Formula & Symmetry & Case & Theory & Remark & Result & measured \\
\hline
In2Ga2BAs5 & I-4m2 & +1.5% uniaxial strain along [110] & HISS & - & calculated VBM–CBM gap 0.91 eV & - \\
intermetallic NbPt & #123 & in the NbRh lattice & MS2 & - & density of states within about 0.2 eV of the Fermi energy 0.685 states/eV per atom; average Fermi velocity 5.972 10⁵ m/s & - \\
AgLiHgSiTe4 & I-4 & - & PBEsol+D3(BJ) & - & harmonic mean of the directional hole effective masses 0.237 m_0 & - \\
3R-WS2 & R3m & +1% uniaxial strain along [11-20] & HSE06+D3(BJ) & - & calculated Eg^dir 2.271 eV & unstrained WS2 (3R, R3m): smallest direct gap 2.06 eV (77 K, A exciton transition energy, exciton binding not added) \\
ordered In0.2Ga0.8P0.4As0.6 & #160 & - & r²SCANh & - & calculated Eg^dir 1.581 eV & - \\
Rb2TlSbO4 & #44 & - & MACE-MPA-0 (machine-learned potential) & without LO-TO splitting & maximum zone-center phonon frequency (no LO-TO splitting) 706 1/cm & - \\
Zr3Te2Se & #155 & - & r2SCAN & - & average volume per atom 22.9 Å³ per atom & - \\
B2 NiMn & - & - & r²SCAN+rVV10 & - & density of states within about 0.2 eV of the Fermi energy 0.532 states/eV per atom; average Fermi velocity 4.686 10⁵ m/s; electron spin polarization in an energy window around EF -42.29 %; largest on-site spin moment 3.817 μB & - \\
intermetallic Rh5Zn & #123 & +2.4% isotropic strain within the (001) plane & r2SCAN & - & frequency of the lowest Γ-point optical mode (negative values denote imaginary frequencies) 93.06 1/cm & - \\
intermetallic TiCo4Pt & #216 & - & SCAN+rVV10 & doubtful & magnetic moment per atom 1.07 μB/atom & - \\
barium strontium nickel sulfide (BaSr2NiS4) & #15 & - & HSE06 & not the ground state; doubtful & electron effective mass 1.36 m_0 & - \\
AgY2AsTe2 & #119 & in the AgIn2AsTe2 lattice & r²SCAN+SOC & - & calculated VBM–CBM gap 0.57 eV & - \\
Cd2Hg3SSe4 & R3m & - & MACE-MPA-0 (machine-learned potential) & - & frequency of the lowest Γ-point optical mode (negative values denote imaginary frequencies) 18.09 1/cm & - \\
lithium platinum sulfide (Li2PtS2) & #36 & - & r²SCAN+SOC & - & average volume per atom 16.5 Å³ per atom & - \\
RbKAu2SeS & Amm2 & +1% biaxial strain in the (001) plane & PET-MAD-S 1.6 (machine-learned potential) & - & energy relative to the unstrained structure 0.532 meV per atom; average in-plane normal stress (+ tensile, − compressive) 0.274 GPa & - \\
intermetallic Nb5Mo3 & #25 & - & PBEsol & - & electrical resistivity at 300 K 6.4 micro-ohm cm & - \\
intermetallic Ti3Mg2 & #166 & - & PBEsol & - & average volume per atom 18.3 Å³ per atom & - \\
wolframite-type NiMoO4 & - & +2.4% [100] uniaxial strain & PBEsol & not the ground state & average volume per atom 10.3 Å³ per atom & - \\
B3PAsSb & P3m1 & - & PBEsol & - & frequency of the lowest Γ-point optical mode (negative values denote imaginary frequencies) 101.4 1/cm; average ε∞ 10.35; κl,avg (300 K) 189.9 W/m·K; κ_lat ⊥ c at 300 K 232.8 W/m·K; κL,c(300 K) 104.2 W/m·K; directionally averaged lattice thermal conductivity at 300 K without isotope scattering 220.3 W/m·K & - \\
Mg3Zn2Te5 & I-4m2 & - & r2SCAN & - & average volume per atom 31.7 Å³ per atom & - \\
BN & #42 & P = 0.5 GPa & AK13 & - & calculated VBM–CBM gap 4.69 eV & BN (hexagonal, P63/mmc) at ambient pressure: band gap 6.4 eV (approximate) \\
Y2SH4 & #166 & - & LDA & - & harmonic mean of the directional hole effective masses 0.075 m_0; Voigt–Reuss–Hill shear modulus 69.37 GPa; Hill-averaged Young's modulus 168.9 GPa; C11 219.8 GPa; C12 56.66 GPa & - \\
scandium copper tin sulfide (ScCuSnS3) & #36 & - & r²SCAN+rVV10 & - & calculated VBM–CBM gap 1.25 eV & - \\
magnesium cadmium zinc oxide (MgCd2Zn4O7) & #8 & -0.5% isotropic strain within the (001) plane & HSE06 & - & calculated Eg^dir 2.461 eV; energy relative to the unstrained structure 0.413 meV per atom; average in-plane normal stress (+ tensile, − compressive) -1.232 GPa & - \\